Simulation summary

Task: estimate the PBEsol ΔSCF on r2SCAN+rVV10 geometries result for a Ga atom (in C4H10GaO; bonded to O and C, and to 2 O of the surface) of the adsorbed product of the step O-GaEt2* + N2O → O-GaEt(OEt)* + N2 (earlier: GaEt3 binds at O-H and loses Et as C2H6) on hydroxylated (010) surface of β-Ga2O3 with OH densities of 5.8 nm⁻² (terminal) and 5.8 nm⁻² (bridging) (coverage 0.73 per nm²) (remark: not checked against measurements; the product may have lower forms).
Answer: core-level Ga 2p3/2 binding-energy shift (relative to Ga bonded to 3 C in gaseous GaEt3) 0.03 eV

Q: What does PBEsol ΔSCF on r2SCAN+rVV10 geometries give for a surface Ga atom (bonded to 3 As, and to O of the adsorbate; 0.3 Å below the adsorbate-free surface's top heavy atom) beside intact adsorbed AlMe2(OiPr) on clean GaAs(110) surface (coverage 0.74 per nm²) (remark: its lab check passed, but had no case like this)?
A: The core-level Ga 2p3/2 binding-energy shift (relative to the substrate's own line) is 0.02 eV.